Simulation summary

Crystal; Symmetry; System; Theory; Result; expt.
Ti₈Tc₃Ni₅; Pm-3m; -; r2SCAN meta-GGA; formation energy -0.5 eV per atom; -
h-YMnO₃; P6₃cm; double counting: following, bands: pbesol, kelvin: 600; PBEsol+DMFT at 600 K with no U on the anions, paramagnetic; "paramagnet's gap by DMFT 0.7 eV; paramagnet's largest lasting local moment along one axis by DMFT 3.85 μB; largest instantaneous local moment along one axis by DMFT 3.96 μB"; YMnO3 (hexagonal, P63cm): optical gap 1.28 eV (single crystal, 298 K, absorption edge)